First-principles data

At the MS2 level, TaNb2C3 in C2/m (C2/m order with 44% unlike pairs) shows a N(E) within ~0.4 eV of E_F of 0.422 states/eV per atom.
At the LAK level, CoGe in Pnma (remark: doubtful) shows a N(E) within ~0.4 eV of E_F of 0.593 states/eV per atom.
At the DFT (PBEsol) level, Ga6SbBi5 in Cm (-4.5% uniaxial strain along [010]) shows a N(E) within ~0.4 eV of E_F of 0.102 states/eV per atom and a tension-positive uniaxial stress of -2.837 GPa.
According to PW91, SrLaCoO4 in Cmcm has a N(E) within ~0.4 eV of E_F of 0.464 states/eV per atom and a spin polarization ratio near the Fermi energy of -52.12 %.
At the DFT (PBEsol) level, TiPt4Te6Se4 in P3m1 (-1.2% isotropic strain within the (0001) plane) shows a N(E) within ~0.4 eV of E_F of 0.384 states/eV per atom.
At the DFT (PBE) level, Mo3TaS6Se2 in P3m1 (-4.5% isotropic strain within the (0001) plane) shows a N(E) within ~0.4 eV of E_F of 0.191 states/eV per atom.
At the DFT (PBE) level, B13C2 in R-3m (+1.5% isotropic strain within the (10-10) plane) shows a N(E) within ~0.4 eV of E_F of 0.216 states/eV per atom, a total energy per atom referenced to zero strain of 4.943 meV per atom and a direction-averaged in-plane stress σ_ip (positive for tension) of 7.561 GPa.
According to DFT (PBEsol), HfMo2N3 in C2/m (ε_[010] = +0.8%, uniaxial) has a N(E) within ~0.4 eV of E_F of 0.358 states/eV per atom.